{"formula": "Sr3PtGe2Te3O18", "sg": "P312", "case": "temperature: 300, mass of: Pt, mass: 72.6", "xc": "Boltzmann equation in PET-MAD, on a structure that the potential relaxed and DFT didn't, with Pt's mass set to 72.6", "share of the heat-carrying phonons' scattering that is by four-phonon collisions at 300 K by the Boltzmann equation in a learned potential, with one element's mass changed [%]": 3.6, "free path beyond which half of the heat is carried at 300 K by the Boltzmann equation in a learned potential, with one element's mass changed [nm]": 28.3, "lattice thermal conductivity along a at 300 K by the Boltzmann equation in a learned potential, with one element's mass changed [W/(m K)]": 8.62, "lattice thermal conductivity along b at 300 K by the Boltzmann equation in a learned potential, with one element's mass changed [W/(m K)]": 8.62, "lattice thermal conductivity along c at 300 K by the Boltzmann equation in a learned potential, with one element's mass changed [W/(m K)]": 3.93}